First-principles data

## Ru3As2 [P-1, no. 2]
r2SCAN+rVV10 results
formation energy per atom: -0.2 eV/atom

## BaMgP2 (111) surface [Pnma, no. 62]
r2SCAN+rVV10 results
remark: perhaps lowered by a distortion
surface formation energy: 0.7 J/m²

## Zr2RuO6 [P21/c, no. 14]
r2SCAN meta-GGA results
mean atomic volume: 11 Å³ per atom

## Bi4Te5 [P4/mmm, no. 123]
r2SCAN+rVV10 results
mean atomic volume: 35 Å³ per atom